DFT results

We ran HSE06 on r²SCAN geometries on an O atom (bonded to 3 Ga; 3.02 Å from the defect) at interstitial H (charge -1; as a hydroxyl; nearest metals In at 2.5 Å, In at 2.7 Å, Ga at 2.9 Å, In at 3.0 Å and Ga at 3.0 Å) in amorphous InGaZnO4 of low density (5.53 g/cm³) (remark: such values missed their lab check; a learned potential made the glass; it may ionize in a larger cell; metals trap two of the electrons, and in HSE06 such forms are almost never as stable as charge +1) and found that its electric quadrupole coupling constant C_Q of the O-17 nucleus is 5.27 MHz.
When an O atom (bonded to 1 In and 2 Ga; 3.17 Å from the defect) at interstitial H (charge +1; as a hydroxyl; nearest metals Ga at 2.5 Å, Ga at 2.5 Å, Ga at 2.7 Å, Ga at 2.8 Å and Ga at 3.1 Å) in amorphous In-Ga mixed oxide with a molar In-to-Ga ratio of 1:5 is calculated with DFT (r2SCAN) (remark: not checked against measurements; a learned potential made the glass; without the cell's charged background, about 0.2 eV higher per unit of positive charge; with the core hole its sign may differ), the initial-state O 1s core-level binding energy shift relative to the O average in the defect-free film is -0.17 eV and the initial-state O 1s core-level binding energy shift relative to the same atom in the defect-free structure is 0.08 eV.